Computed values

Ge(OH)4 + H2O2 = Ge(HO2)(OH)3(H2O) (aqueous), ligand, in any protonation state: peroxide by DLPNO-CCSD(T)/CBS//B3LYP-D4 plus ωB97M-V/SMD solvation with no outer waters (remark: not checked against measurements, and ωB97M-V/SMD's mean absolute error on binding constants is 8.1 log units) → log10 of the equilibrium constant at 25 °C -7.2
gas-phase reaction Ti(MeCp)Et3 → Ti(MeCp)Et2 + Et by a collision-limit estimate on ωB97M(2)//PBE0-D3(BJ) (remark: not checked against measurements) → log10 of an upper bound on the high-pressure rate constant in s⁻¹ (200 °C) -4.8, log10 of an upper bound on the high-pressure rate constant in s⁻¹ (300 °C) -0.6, log10 of an upper bound on the high-pressure rate constant in s⁻¹ (400 °C) 2.4